With SevenNet-0 (machine-learned potential), we obtain for the (11-20) surface of LiTaO2 [P6_3/mmc] (t_film = 7.2 Å) an E_surf of 1.65 J m⁻². Calculations on a two-dimensional crystal of ScSb5Se6Te3 [Cm] (2 monolayers) with HSE06+D3 yield an average nearest-neighbor distance of 2.807 angstrom, a distance between the outermost atomic planes of 16.97 angstrom and an average layer spacing d_avg of 9.996 angstrom. Calculations on a neutral sulfur-on-phosphorus antisite (S_P) in a sheet of CaPS3 (40 atoms per supercell) with DFT-PBEsol yield a net magnetic moment of the simulation cell (spin only) of 1 μB and a maximum local spin moment of 0.146 μB. Calculations on a neutral nickel vacancy (V_Ni) (4-fold site) in TiCoNi2Si2 [P2_1/m] (24 atoms per supercell) with DFT-r2SCAN yield a DOS near EF (about ±0.4 eV) of 0.646 states/eV per atom. Calculations on the (110) surface of CoCu2 [P2/m] (t_film = 8.5 Å) with DFT (LDA) yield a magnetization M of 0.54 μB/atom. Calculations on Hf2Co6B [P4/mmm] with DFT-r2SCAN yield an a-axis lattice constant of 3.812 angstrom and a unit-cell parameter c of 7.299 angstrom. With PET-OMat-S+D3(BJ) (machine-learned potential), we obtain for In substituting for Sn (site 2 of 5) in Sn5Ge8Si [Cm] (1 in 15) a ΔE_sub of 0.44 eV. With DFT-PBEsol, we obtain for RhPt2Ga2 [P-3m1] a lowest q = 0 optical phonon frequency ν_opt (minus sign if imaginary) of 97.04 cm-1. With DFT-r2SCAN, we obtain for the (110) surface of SrHN [I4mm] (t_film = 10.6 Å) a theoretical smallest direct gap of 1.347 eV. With r²SCAN+rVV10, we obtain for Ni6CuAl5 [C2/m] a DOS near EF (about ±0.4 eV) of 0.510 states/eV per atom. Calculations on NbNi8 [I4/mmm] with MACE-MPA-0 (machine-learned potential) yield a ΔHf of -0.13 eV per atom. Calculations on the (100) surface of K2CaBr4 [C2/m] (t_film = 18.3 Å) with DFT-HSE06 yield a valence band maximum below the vacuum level of 6.73 eV. Calculations on the (110) surface of VCo3Ga2 [P4/mmm] (t_film = 5.7 Å) with DFT-r2SCAN (remark: doubtful) yield an E_surf of 1.66 J m⁻². Calculations on the (010) surface of Co4Pt3Ni [Immm] (t_film = 7.5 Å) with DFT-PBEsol yield a DOS near EF (about ±0.2 eV) of 1.257 states/eV per atom, a spin polarisation in the vicinity of the Fermi level of -65.13 % and a maximum local spin moment of 2.000 μB. Calculations on gallium replacing zinc (Ga_Zn) in Ba2CuZnO4 [P4/mmm] (1 of 4 replaced) with DFT-r2SCAN yield a DOS near EF (about ±0.4 eV) of 0.188 states/eV per atom. Calculations on lithium replacing zinc (Li_Zn) in Zr3IrRhAuZn3 [P3] (1 of 9 replaced) with PET-OMat-S (machine-learned potential) yield a ΔE_sub of 0.41 eV. With PET-OMat-S (machine-learned potential), we obtain for LaFeIrSi2 [I-4m2] (remark: without LO-TO splitting) a highest phonon wavenumber at q = 0 (without LO–TO splitting) of 405 cm-1. With DFT-HSE06, we obtain for a neutral platinum vacancy (V_Pt) in Pt2BiSb [P-6m2] (32 atoms per supercell) a DOS near EF (about ±0.4 eV) of 0.430 states/eV per atom. With DFT-r2SCAN, we obtain for lead replacing niobium (Pb_Nb) in NbAu2 [P6/mmm] (1 of 9 replaced) (remark: doubtful) a ΔE_sub of 1.81 eV. With DFT-HSE06, we obtain for Zr6AlAs2 [P-62m] a DOS near EF (about ±0.2 eV) of 0.225 states/eV per atom. With DFT-r2SCAN, we obtain for the (101) surface of MnFe2Al3 [P4/mmm] (t_film = 10.8 Å) a magnetization M of 0.92 μB/atom. With PET-MAD-S 1.6 (machine-learned potential), we obtain for the (100) surface of La2Ir2Pt2P3 [I-4m2] (t_film = 8.2 Å) an E_surf of 1.40 J m⁻². With DFT-r2SCAN, we obtain for platinum replacing ruthenium (Pt_Ru) in Ru2Co3Cu5 [P-6m2] (25% Pt doping) a DOS near EF (about ±0.4 eV) of 0.637 states/eV per atom, a spin polarisation in the vicinity of the Fermi level of -12.94 %, a net magnetic moment of the simulation cell (spin only) of 10.66 μB and a maximum local spin moment of 1.999 μB. With DFT-r2SCAN, we obtain for a neutral interstitial hydrogen atom (H_i) in YSc2S3 [P-3m1] (relative to the pure elements, supercell of 24 atoms) an E_f of 0.31 eV.